First-principles data

crystal & system & method & remark & result \\
\hline
Sr-site co-substituted SrTiO$_3$ perovskite (1 La + 1 Li, 8-f.u. cell) & lowest arrangement found, stress-free, space group Amm2, pseudocubic axes a ≤ b ≤ c, single domain at 0 K and fixed strain & GGA-PBEsol & the same calculation in r2SCAN+rVV10 missed its lab check; the cell is polar, so this may be a frozen ferroelectric's response; omits the quantum motion that keeps real SrTiO3 non-polar & average static dielectric constant 101; a-axis static dielectric constant 170; static permittivity ε$_b$ 66.6; c-axis static dielectric constant 66.6 \\
Al-doped ferroelectric HfO$_2$ (Pca21, 12.5% cation substitution, 3.12% of O sites vacant for charge compensation) with dopants filling adjacent (001) cation planes one after another & fully relaxed Hf$_{28}$Al$_4$O$_{62}$ supercell & r²SCAN+rVV10 & - & average clamped static dielectric constant 21.5; static k value along the long a-axis at fixed strain 18.5; static relative permittivity ε$_r$ along the b axis at constant strain 23.5; polar-axis (c) static dielectric constant, strain-clamped 22.7 \\